Simulation summary

TASK gives Ga_Hf point defect close to the interface of amorphous HfO$_2$ on amorphous In$_3$GaZn$_2$O$_8$ (within a-HfO$_2$, 1.4 Å beyond interface 1, first shell of 6 O) (remark: one site in one model; shallow levels aren't counted) a stable charge state across the a-In$_3$GaZn$_2$O$_8$ band gap of -1 e.